Simulation summary

r2SCAN predicts that Co12Ni17 (I-43m) has a bulk modulus B of 213 GPa.